Calculated properties

formula, space group, theory, remark, result
Pb3O4(110) surface, Pbam, DFT-r2SCAN, -, E_surf 0.22 J/m²
BiZrO4(01-1) surface, P-1, r2SCAN+rVV10, -, E_vac − E_VBM 6.09 eV
BeSiP2, I-42d, r2SCANh, -, E_f -0.47 eV per atom
Ta2Cr2C3, R-3m, "r2SCAN, for the best-conducting or the mean polarisation", above a zero of ε1 at 0.19 eV that is too damped to count, lowest plasmon excitation energy (polarization-averaged or polarized along the best-conducting direction) 11.75 eV